DFT results

1. cubic O12Sn5Sr3 (#230): r2SCAN, from the optical spectrum free-carrier plasma energy 1.31 eV
2. cubic In2MgPm (#225): Meep, on r2SCAN+rVV10 image contrast of the mask's dense lines 93.8 %, mask-induced best-focus difference between two pitches 17.6 nm
3. tetragonal EuFMnSb (#129), temperature: 300: HSE proportion of heat-carrying phonon scattering due to 4-phonon interactions at 300 K (Peierls-Boltzmann equation, HSE06 hybrid functional) 10.3 %, Λ_50 at 300 K (phonon BTE, HSE06) 16.0 nm
4. monoclinic Bi3O2S3 (#12): r²SCAN ΔH_f -0.79 eV atom⁻¹
5. Os3Sn7 (Im-3m): r²SCAN net spin moment 0.00 μB/atom
6. orthorhombic CeO7Pa2 (#71): BSE on r2SCAN O K-edge linear dichroism 0.61 Mb, Bethe-Salpeter exciton binding energy E_b of the first O 1s absorption peak -0.5 eV
7. tetragonal AgCu2SbTe4 (#121): r2SCAN+rVV10, harmonic one-dimensional root-mean-square displacement of antimony at 298 K from dispersion-corrected r2SCAN 0.1198 angstrom
8. monoclinic Ag2GaInO4 (#12), temperature: 300: HSE κ_L,c (300 K, BTE, HSE06) 10.65 W/(m·K)
9. MgGa2SnN4 (I-42m): evGW0 theoretical band gap 2.74 eV
10. cubic AsGa: r²SCAN lattice contribution to the thermal conductivity at 300 K, maximized over direction (Boltzmann equation, r2SCAN functional) 44.24 W/(m·K), r2SCAN isotope effect P = (κ_pure − κ_nat)/κ_nat on the lattice thermal conductivity at 300 K 2.34 %
11. VFe3Si2 (P-3m1): r²SCAN (remark: only rough, in a semimetal) intermediate principal plasma energy normalized to the largest 1
12. Sc2SeS2 (Immm): r²SCAN lattice contribution to the thermal conductivity at 300 K, maximized over direction (Boltzmann equation, r2SCAN functional) 12.89 W/(m·K), proportion of κ_lat remaining with grain-boundary scattering in 50 nm grains at 300 K (r²SCAN meta-GGA) 48.7 %